DFT results

With PBE, we obtain for NiCo2Fe (#99) a density of states N(E) averaged over approximately E_F ± 0.2 eV of 0.849 states/eV per atom, an avg. Fermi velocity v_F of 3.330 10⁵ m/s, an electron spin polarization in an energy window around E_F of -61.00 %, a largest atomic spin magnetic moment of 2.630 Bohr magnetons, an isotropically averaged Drude plasma energy of 6.079 eV and a ħω_p,ab of 6.312 eV.
Calculations on Al3PAsSb (#156) (+0.75% [0001]/[11-20] shear strain) with PBEsol (remark: without LO-TO splitting) yield a highest optical phonon frequency at Γ of 425 cm-1.